[PBE+U] orthorhombic Fe1 O6 Pt1 Sn2 (space group Cmmm, #65): total magnetic moment per atom = 0.4 μB per atom
[DFT (PBE)] Ca2Co7P4 (space group Pmn21): total magnetic moment per atom = 0.1 μB per atom
[HSE06 hybrid DFT] cubic F6 Mn1 Na2 (space group Fm-3m, #225): total magnetic moment per atom = 0.3 μB per atom
[DFT (PBE)] alpha-cesium chromium trichloride, spins alternating (0001) planes: total magnetic moment per atom = 0.0 μB per atom
[HSEsol] BiMnO2S (space group P4mm): total magnetic moment per atom = 0.8 μB per atom
[DFT (PBE)] monoclinic Co3 Pd1 (space group C2/m, #12), spins ferromagnetic: total magnetic moment per atom = 1.3 μB per atom
[DFT-LDA] monoclinic nickel phosphorus trisulfide (NiPS3) (space group C2/m, #12), +0.5% biaxial strain in the (001) plane: total magnetic moment per atom = 0.0 μB per atom
[PBE+U] KZnCoF6 (space group C2/m): total magnetic moment per atom = 0.0 μB per atom
[WC] Cu3Au-type Ni3Mn: total magnetic moment per atom = 1.2 μB per atom [experiment: saturation moment per atom 1.1 μB (Cu3Au type, 0 K, ordered)]
[DFT (PBE)] monoclinic lithium iridate (Li2IrO3) (space group C2/m, #12): total magnetic moment per atom = 0.2 μB per atom
[DFT-LDA] Co2Ni2Cu4Al7 (space group P3m1): total magnetic moment per atom = 0.2 μB per atom
[r2SCAN meta-GGA] cubic F12 N1 Ni3 (space group Im-3m, #229): total magnetic moment per atom = 0.3 μB per atom